DFT results

Q: What does r2SCAN+U give for copper manganese oxide (CuMn₂O₅) [C2/c]?
A: The density is 5.44 g/cm³ and the energy above competing phases is 82 meV/atom.

Task: estimate the r2SCAN+rVV10 result for the (111) facet of iron boride (Fe₅B₆) [Cmmm].
Answer: work function 5.08 eV

Task: estimate the r²SCAN result for the Tm-Mg compound TmMg₇ [Cmcm].
Answer: volume 23.5 Å³ per atom

Q: What does r²SCAN give for the Ta-Nb-W compound Ta₅Nb₂W₅ [C2/m]?
A: The density is 16.39 g/cm³, the energy above competing phases is 30 meV/atom, the cohesive energy is 7.77 eV/atom and the states at Fermi level is 0.81 per eV per atom.

Q: What does the study of doping limits (r2SCAN, against HSE06's band edges) give for Ge2 O7 Sr1 Zr1 [P2₁/c]?
A: The p-type doping limit above the valence-band top is 1.43 eV and the n-type doping limit below the conduction-band bottom is 1.21 eV.

Task: estimate the r2SCAN+rVV10 result for La2O2(O2) [C2/m].
Answer: shear modulus 54 GPa and Young's modulus 143 GPa

Task: estimate the HSE06 (on a learned potential's structures, which DFT didn't relax again where its forces were small, with any size correction from that potential's own relaxations, and in HSE06's lattice) result for wurtzite-derived Zn₃WN₄.
Answer: migration barrier for interstitial Cu along the easiest path, by HSE06 0.559 eV

Task: estimate the r2SCAN+U result for bismuth magnesium vanadium oxide (BiMgVO₅) [P2₁/c].
Answer: shear modulus 44 GPa and Young's modulus 111 GPa

Q: What does r²SCAN give for the (112) facet of Sr-Al compound SrAl₄ [I4/mmm]?
A: The surface energy is 0.79 J/m².

Q: What does G0W0 with the Wannier-Mott model (from r2SCAN) give for S4 Si1 Zn2 [I-42m] (remark: with the binding by the Wannier-Mott model)?
A: The energy of the lowest direct exciton by G0W0 and the Bethe-Salpeter equation is 4.75 eV.

Task: estimate the r²SCAN result for the (101) facet of B2 Fe1 O4 [Pbcn].
Answer: ionization potential 4.21 eV

Q: What does r²SCAN give for the Fe-Co-Al compound FeCo₅Al₄ [P4/mmm]?
A: The net magnetic moment is 0.56 μB per atom.

Q: What does r2SCAN+rVV10 give for Ag2 Cd1 Ge1 S2 Se2 [C2]?
A: The density is 5.36 g/cm³, the energy above competing phases is 19 meV/atom and the cohesive energy is 3.29 eV/atom.

Q: What does HSE give for Hf3 O13 Pb4 Te1 [R3m]?
A: The calculated least direct gap is 3.22 eV and the calculated band gap with spin-orbit coupling is 2.36 eV.

Q: What does vdW-DF-cx give for strontium bismuth telluride (Sr₂Bi₂Te₅) [P-3m1]?
A: The density is 6.47 g/cm³ and the energy above competing phases is 34 meV/atom.

Task: estimate the G0W0@r2SCAN result for Bi6MoO12 [R-3].
Answer: calculated excess of the least direct gap over the band gap by G0W0, before the exciton 0.31 eV